{"formula": "HfPtSi", "sg": "Pnma, #62", "case": "arsenic on the silicon site, 1 out of 8", "xc": "optB88-vdW", "remark": "doubtful: it includes the strain energy of another functional's geometry", "substitution energy [eV]": 0.8}
{"formula": "Sc6Al2PO11", "sg": "P1, #1", "case": "intermediate pair configuration", "xc": "r²SCAN", "interaction energy of the pair (negative for attraction) [eV]": -3.253}
{"formula": "Ru3Pt5Al8", "sg": "Pm-3m, #221", "xc": "LDA", "formation energy [eV/atom]": -0.9}
{"formula": "VOF2", "sg": "Imm2, #44", "xc": "HSE06+D3", "calculated band gap [eV]": 3.6}
{"formula": "PdNiAu6(100) surface", "sg": "I4/mmm, #139", "case": "6.0 Å thick", "xc": "PBEsol", "calculated band gap [eV]": 0.0}
{"formula": "SrAsH", "sg": "P21/m, #11", "xc": "HISS", "calculated band gap [eV]": 1.5}
{"formula": "LiBa2AlS4", "sg": "P21/m, #11", "xc": "HSE06", "calculated band gap [eV]": 3.2}
{"formula": "Ti2ZnAl3", "case": "(100)-cut slab, thickness ≈ 8 Å, indices referred to the ordered cell, Sn substituted for the outermost Al", "xc": "PBEsol", "density of states within about 0.2 eV of the Fermi level [states/eV per atom]": 0.613}